Computed values

Within DFT-r2SCAN, Cd2Sn2PSb3 (C2) (+1.2% biaxial strain in the (001) plane) is found to have a maximum first-shell bond length around tin of 2.847 Å and an out-of-plane strain ε⊥ for the (001) orientation of -1.099 %.
Pb2CSn (Ama2, orthorhombic) (+1% (001) biaxial strain) was studied in DFT-r2SCAN, where its maximum first-shell bond length around tin equals 2.143 Å and its out-of-plane strain ε⊥ for the (001) orientation equals -0.328 %.
Cd4SnSiO8 (P2/m) (at 6 GPa) was studied in DFT-r2SCAN, where its maximum first-shell bond length around tin equals 2.062 Å and its volumetric change equals -3.350 %.
Within DFT-r2SCAN, Sr4Ag3Sn (Pmm2, orthorhombic) (+1% (001) biaxial strain) is found to have a maximum first-shell bond length around tin of 2.952 Å and an out-of-plane strain ε⊥ for the (001) orientation of -0.889 %.
Cd2Pb3Sn3S8 (Pmm2, orthorhombic) was studied in DFT-r2SCAN, where its maximum first-shell bond length around tin equals 3.181 Å.
SnAu2SbBi2 (Cm, monoclinic) (under 4 GPa pressure) was studied in DFT-PBEsol, where its maximum first-shell bond length around tin equals 3.411 Å and its volumetric change equals -4.819 %.
ZrTaSnS6 (Cm, monoclinic) (-1% (001) biaxial strain) was studied in r2SCAN+D3(BJ), where its maximum first-shell bond length around tin equals 2.643 Å and its out-of-plane strain ε⊥ for the (001) orientation equals 0.690 %.
PbSnMgTe3 (Imm2) (+1% biaxial strain in the (100) plane) was studied in DFT-HSE06, where its maximum first-shell bond length around tin equals 3.305 Å and its out-of-plane strain ε⊥ for the (100) orientation equals -0.642 %.
Cd2SnPbPAs3 (P1, triclinic) (+2% (001) biaxial strain) was studied in DFT-PBEsol, where its maximum first-shell bond length around tin equals 2.638 Å and its out-of-plane strain ε⊥ for the (001) orientation equals -2.438 %.
Within DFT-HSE06, YCuSnS3 (P21/m, monoclinic) (+1.5% (001) biaxial strain) is found to have a maximum first-shell bond length around tin of 2.679 Å and an out-of-plane strain ε⊥ for the (001) orientation of -1.125 %.
Mn3Sn2 (Pnma, orthorhombic) (-0.75% (001) biaxial strain) was studied in DFT-PBEsol, where its maximum first-shell bond length around tin equals 3.145 Å and its out-of-plane strain ε⊥ for the (001) orientation equals 0.525 %.
La4NiPt3Sn2 (Cm, monoclinic) (+2% (010) biaxial strain) was studied in DFT-r2SCAN, where its maximum first-shell bond length around tin equals 3.019 Å and its out-of-plane strain ε⊥ for the (010) orientation equals -2.504 %.
Within DFT-r2SCAN, ordered SnS0.25Se0.25Te0.5 (Cmmm, orthorhombic) (under 1 GPa pressure) is found to have a maximum first-shell bond length around tin of 3.165 Å and a volumetric change of -1.969 %.
Within DFT-r2SCAN, α-tin monosulfide (-0.8% (001) biaxial strain) is found to have a maximum first-shell bond length around tin of 2.640 Å and an out-of-plane strain ε⊥ for the (001) orientation of 1.141 %.
HfSn2Te6 (C2/m) (-1.5% uniaxial strain along [001]) was studied in r2SCAN+D3(BJ), where its maximum first-shell bond length around tin equals 3.019 Å.
ordered Sn0.5Ge0.5 (Amm2, orthorhombic) (uniaxially strained by -0.5% along [100]) was studied in DFT-r2SCAN, where its maximum first-shell bond length around tin equals 3.513 Å and its mean transverse normal strain equals 0.174 %.